DFT results

Ga2PSb (space group #122) | r²SCANh | net spin moment 0.00 μB/atom
Hg8MgS16Sr7 (space group #2) | HSEsol | E_f -1.21 eV atom⁻¹
NaO8TmW2 (space group #13) | an optimally tuned hybrid (PBE-based) (remark: 4f levels left out) | computed lowest direct band gap minus fundamental band gap from the optimally tuned hybrid 0.19 eV | tuned fraction of short-range exact exchange 24.7 % | WF spread Ω for the orbital used to tune the hybrid 1.08 Å²
In2SeS (space group Pmn21) | DFT-HSE06 | computed electronic band gap 1.55 eV
Ag4La3Sn4(121) surface (space group #71) | DFT-r2SCAN (remark: on (121), N next to La, H to La and Sn) | Ea(NH3* dissociation, r2SCAN) 1.22 eV | NH3 dissociation barrier starting from the gas-phase molecule at the r2SCAN level 0.21 eV | energy of dissociatively adsorbed NH3 with adjacent fragments, using the r²SCAN functional -0.18 eV | energy of the NH3 dissociation transition state with the r2SCAN functional 0.207 eV
HgMgS4Zn2 (space group #121) | an optimally tuned hybrid (PBE-based) | tuned fraction of short-range exact exchange 29.5 % | WF spread Ω for the orbital used to tune the hybrid 3.48 Å²
GaSc4Tc (space group #216) | DFT-r2SCAN | E_f -0.33 eV atom⁻¹
Mg3O6Te (space group #148), neutral oxygen vacancy defect, O-rich | DFT-r2SCAN | defect formation enthalpy ΔHf 3.82 eV
Ti7TaC8 (space group Fm-3m) | a learned potential, Reuss's bound at 300 K, on a structure that the potential relaxed and DFT didn't | Reuss-averaged bulk modulus BR at 300 K (ML potential) 267.1 GPa
PZr3(100) surface (space group #86) | DFT-r2SCAN | surface energy 1.96 J/m^2
As8Bi7NbS24 (space group #1) | r²SCAN+rVV10 | V/N 23.9 Å^3/atom
LaZn11(310) surface (space group #141) | DFT-r2SCAN | surface energy 1.17 J/m^2